At the transition-state theory on ωB97M-V//PBE0-D3(BJ) level, the gas-phase reaction Ru(EtCp)(dmpd) + HF → Ru(dmpd)F + EtCpH (dmpd: 2,4-dimethylpentadienyl) (remark: not checked against measurements; the saddle lies below the separated products; the barrier from the reactants' complex may be much higher) shows a log10 of the pseudo-first-order rate constant in s⁻¹ at 100 Pa of co-reactant and 200 °C of -13.3, a log10 of the pseudo-first-order rate constant in s⁻¹ at 100 Pa of co-reactant and 300 °C of -10.1 and a log10 of the pseudo-first-order rate constant in s⁻¹ at 100 Pa of co-reactant and 400 °C of -8.2.

At the transition-state theory on PBE0-D3(BJ) level, the gas-phase reaction WOF4 + SiH4 → W(O)HF3 + SiH3F (remark: not checked against measurements) shows a log10 of the pseudo-first-order rate constant in s⁻¹ at 100 Pa of co-reactant and 200 °C of -7.8, a log10 of the pseudo-first-order rate constant in s⁻¹ at 100 Pa of co-reactant and 300 °C of -5.9 and a log10 of the pseudo-first-order rate constant in s⁻¹ at 100 Pa of co-reactant and 400 °C of -4.6.

According to transition-state theory on CCSD(T)//ωB97M-V, the gas-phase reaction AlCl3 + H2O → AlCl2(OH) + HCl (remark: not checked against measurements; the saddle lies below the separated products; the reactants first form a complex; the barrier from the reactants' complex may be much higher) has a log10 of the pseudo-first-order rate constant in s⁻¹ at 100 Pa of co-reactant and 200 °C of 4.7, a log10 of the pseudo-first-order rate constant in s⁻¹ at 100 Pa of co-reactant and 300 °C of 4.5 and a log10 of the pseudo-first-order rate constant in s⁻¹ at 100 Pa of co-reactant and 400 °C of 4.3.

At the transition-state theory on ωB97M(2)//PBE0-D3(BJ) level, the gas-phase reaction Ta(NMe2)5 + H2S → Ta(NMe2)4(SH) + HNMe2 (remark: not checked against measurements; the barrier from the reactants' complex may be much higher) shows a log10 of the pseudo-first-order rate constant in s⁻¹ at 100 Pa of co-reactant and 200 °C of -0.1, a log10 of the pseudo-first-order rate constant in s⁻¹ at 100 Pa of co-reactant and 300 °C of 0.2 and a log10 of the pseudo-first-order rate constant in s⁻¹ at 100 Pa of co-reactant and 400 °C of 0.5.